When Hg3MgS2Se2 in R3m is calculated with r2SCAN meta-GGA, the DOS within ~0.2 eV of EF is 0.384 states/eV per atom. We ran SCAN+rVV10 on Pt2S3Se5Ti2 in Pm (remark: doubtful: it includes the strain energy of another functional's geometry) and found that its E_f is -0.91 eV atom⁻¹. When CdSe4Zn3 in R3m (under biaxial strain of -1.2% in the (11-20) plane) is calculated with PET-OMAD-S (machine-learned potential), the min. optical phonon freq. at Γ (imag. as negative) is 32.21 cm^-1. We ran DFT (PBEsol) on Nb2Se5 in Fdd2 and found that its E_f is -0.41 eV atom⁻¹.